| formula | symmetry | system | method | remark | surface energy [J/m2] |
|---|---|---|---|---|---|
| NbRhAu | I4mm | (110) surface, 4.7 Å film | HISS | doubtful: it includes the strain energy of another functional's geometry | 1.68 |
| Sc2TiB6 | P6/mmm | (10-10) surface, 9.3 Å film | r2SCAN+D3(BJ)-ATM | - | 3.32 |
| AuAl(001) surface | P4/nmm | 21.0 Å film | HSE06 hybrid DFT | doubtful: it includes the strain energy of another functional's geometry | 0.96 |
| AgCu4(110) surface | I4/mmm | 5.6 Å film | EAM (force field) | - | 1.20 |
| VPd | P4/nmm | (001) surface, 11.9 Å film | HSE06 hybrid DFT | doubtful: it includes the strain energy of another functional's geometry | 1.74 |
| RhSn4(001) surface | I41/acd | 11.6 Å film | r2SCAN meta-GGA | - | 0.58 |
| Fr2TlRhF6(110) surface | Fm-3m | 6.5 Å film | r2SCAN meta-GGA | - | 0.26 |
| CrFeSi(110) surface | F-43m | 13.1 Å film | MS2 | doubtful: it includes the strain energy of another functional's geometry | 3.09 |